Simulation summary

A vanadium-for-tantalum substitution (site 3 of 3) in Mo₄Ta₅ (P3̄m1) (on 1 of 20 sublattice sites) was studied in r2SCAN meta-GGA, where its energy of substitution equals 0.20 eV.
Within TM, a gold-for-platinum substitution (AuPt) (9-fold site) in NiPt₂HfSi₄ (Pm) (on 1 of 8 sublattice sites) (remark: doubtful: it includes the strain energy of another functional's geometry) is found to have an energy of substitution of 1.51 eV.
Within r2SCAN meta-GGA, a cadmium-for-gallium substitution (CdGa) in GaIn₂Sb₃ (P2₁) (on 1 of 4 sublattice sites) is found to have an energy of substitution of 0.54 eV.
Within PET-OMAD-S (machine-learned potential), Ta substituting for Hf (14-fold site) in Hf6CoP2 (P31m) (1 in 18) is found to have an energy of substitution of 0.14 eV.
A lead-for-thallium substitution (PbTl) (site 1 of 2) in Tl₂LaRbI₆ (R3) (on 1 of 6 sublattice sites) was studied in DFT (PBEsol), where its energy of substitution equals 1.59 eV.
Within HSE06 hybrid DFT, Cd substituting for Pt in PtCu3 (Pm-3m) (1 in 8) is found to have an energy of substitution of 0.39 eV.
Within HSE06 hybrid DFT, Al substituting for Si in Ba2Ga3Si (Fmmm) (1 in 4) is found to have an energy of substitution of 0.47 eV.
Within BEEF-vdW, Cd substituting for Zn in MgZn2S3 (Cm) (1 in 10) (remark: doubtful: it includes the strain energy of another functional's geometry) is found to have an energy of substitution of 0.44 eV.
Within DFT (PBEsol), a magnesium-for-lithium substitution (MgLi) (site 2 of 5) in Li₄TeO₅ (P1̄) (on 1 of 16 sublattice sites) is found to have an energy of substitution of -0.16 eV.
Within SevenNet-l3i5 (machine-learned potential), a copper-for-zinc substitution (CuZn) in ZnCo₃Sc₄ (P4/mmm) (on 1 of 4 sublattice sites) is found to have an energy of substitution of 0.29 eV.
Within SevenNet-0+D3(BJ) (machine-learned potential), a tellurium-for-copper substitution (TeCu) in chalcopyrite CuBSe₂ (on 1 of 10 sublattice sites) is found to have an energy of substitution of 1.81 eV.
A gallium-for-silicon substitution (GaSi) (next to 3 Fe) in FeZr₃Si₃ (C2/m) (on 1 of 18 sublattice sites) was studied in HSE06 hybrid DFT (remark: doubtful: it includes the strain energy of another functional's geometry), where its energy of substitution equals 1.28 eV.